Within PET-OMat-S (machine-learned potential), CoHfGe₂ in P4/nmm (biaxially strained by +1.5% in the (110) plane) is found to have a volume of 16 Å³ per atom.
In experiments on unstrained MgO (magnesia, Fm-3m), the band gap is 7.8 eV. Within AM05, MgO in P3m1 (on the lattice of ZnO) is found to have a theoretical smallest direct gap of 3.638 eV.